- calcium gallium telluride CaGa2Te4 (I-4, No. 82): DFT-HSE06 calculated least direct gap 2.50 eV
- calcium nickel germanide Ca4Ni3Ge12 (P4mm, No. 99): DFT-r2SCAN density 5.61 g/cm³, energy above competing phases 75 meV/atom, cohesive energy 4.00 eV/atom, states at Fermi level 0.34 per eV per atom
- SrLaNI2 (Ima2, No. 46): r2SCAN+rVV10 net moment 0.00 μB/atom
- sodium ruthenium oxide NaRuO3 (Pnna, No. 52), double counting: following, kelvin: 600: PBEsol+DMFT at 600 K, paramagnetic paramagnet's gap by DMFT 0.0 eV, mass enhancement by DMFT 1.5, electronic heat capacity coefficient γ by DMFT, per formula unit 5.4 mJ/(mol K²), paramagnet's largest lasting local moment along one axis by DMFT 0.5 μB, largest instantaneous local moment along one axis by DMFT 1.78 μB
- calcium aluminum nitride CaAlN (P4/nmm, No. 129): DFT-r2SCAN net moment 0.00 μB/atom
- Sr2NiOsO6 (I4/m): DFT-r2SCAN energy of formation -2.08 eV/atom
- double perovskite LiSr2OsO6: DFT-r2SCAN density 6.45 g/cm³, energy above competing phases -50 meV/atom, cohesive energy 5.27 eV/atom, states at Fermi level 0.37 per eV per atom
- potassium silver telluride KAgTe (P6_3/mmc, No. 194): DFT-HSE06 calculated least direct gap 1.42 eV